Computed values

SiSe2 (I4/mcm) | PBEsol+D3(BJ)+SOC | hole effective mass (harmonic mean over directions): 1.855 m₀
Rb2SBr4 (I4/mmm), +3% shear strain between [100] and [001] | PBEsol (remark: doubtful: two programs disagree under PBEsol) | hole effective mass (harmonic mean over directions): 5.038 m₀
C6N6Te3 (P2_1/m), on the lattice of C6N6Se3 | rVV10 | hole effective mass (harmonic mean over directions): 0.604 m₀
C8H10N2 (P2_1/c) | rVV10 | hole effective mass (harmonic mean over directions): 1.662 m₀
Ba3OS2 (P-3m1), P3m1 order with 17% unlike pairs | PBEsol | hole effective mass (harmonic mean over directions): 0.725 m₀ | VRH shear modulus G: 24.03 GPa | aggregate Young's modulus Y (VRH): 62.56 GPa | elastic stiffness c11: 77.22 GPa | elastic stiffness c12: 42.33 GPa | elastic stiffness c13: 38.76 GPa
N (Cmcm) | rev-vdW-DF2 | hole effective mass (harmonic mean over directions): 6.346 m₀
In2S3 (Cc), -1.5% uniaxial strain along [010] | r2SCAN | hole effective mass (harmonic mean over directions): 1.005 m₀ | energy difference ΔE with respect to the unstrained lattice: 0.458 meV atom⁻¹ | σ (uniaxial, tension positive): -0.362 GPa
4H-GeC, -3% uniaxial strain along [0001] | GFN1-xTB (tight binding) | hole effective mass (harmonic mean over directions): 0.526 m₀ | energy difference ΔE with respect to the unstrained lattice: 12.17 meV atom⁻¹ | σ (uniaxial, tension positive): -10.58 GPa
RbMgCrI6 (P312) | PBEsol | hole effective mass (harmonic mean over directions): 2.885 m₀ | maximum local spin moment: 2.961 μ_B
ordered Hf0.75Zr0.25S2 (R-3m), +3.6% uniaxial strain along [1-100], other dimensions held | rev-vdW-DF2 | hole effective mass (harmonic mean over directions): 0.785 m₀ | σ (uniaxial, tension positive): 4.612 GPa
C6HI2N3O6 (C2), at 1.5 GPa | r2SCAN (remark: doubtful) | hole effective mass (harmonic mean over directions): 2.529 m₀
MgTiN2 (Pnma) | SG4 | hole effective mass (harmonic mean over directions): 0.400 m₀
ordered Mg0.2Zn0.8S0.2Te0.8 (I-4m2) | r2SCAN | hole effective mass (harmonic mean over directions): 0.300 m₀
TaVO5 (Pmc2_1), +4.5% biaxial strain in the (001) plane, other dimensions held | LDA (remark: doubtful) | hole effective mass (harmonic mean over directions): 5.622 m₀
CdP2 (Pna2_1), +1% biaxial strain in the (100) plane | optB88-vdW | hole effective mass (harmonic mean over directions): 0.555 m₀
h-WO3 (P6/mmm), +2% biaxial strain in the (11-20) plane, other dimensions held | PBEsol (remark: doubtful) | hole effective mass (harmonic mean over directions): 1.948 m₀
cubic PbHfO3 (Pm-3m) | LDA (VWN) (remark: doubtful) | hole effective mass (harmonic mean over directions): 0.467 m₀
Sr2CaGa2P4 (P1), +0.5% uniaxial strain along [100] | PBEsol | hole effective mass (harmonic mean over directions): 0.302 m₀ | energy difference ΔE with respect to the unstrained lattice: 0.088 meV atom⁻¹ | σ (uniaxial, tension positive): 0.301 GPa
TlAsH4 (C2) | HSE06 (remark: doubtful) | hole effective mass (harmonic mean over directions): 0.469 m₀
C7H6Cl4N2O2 (Cc), at 4 GPa | r2SCAN+D3(BJ) (remark: doubtful: two programs disagree under rVV10) | hole effective mass (harmonic mean over directions): 4.973 m₀
CTe2 (Pbcn) | rev-vdW-DF2 (remark: doubtful) | hole effective mass (harmonic mean over directions): 0.320 m₀
LiTaO3 (Pm-3m) | LDA (remark: doubtful) | hole effective mass (harmonic mean over directions): 1.627 m₀
CsHSe (P2_1/m) | r2SCAN | hole effective mass (harmonic mean over directions): 1.038 m₀
Pb3Zn3S2Se4 (P3m1) | PBEsol | hole effective mass (harmonic mean over directions): 1.224 m₀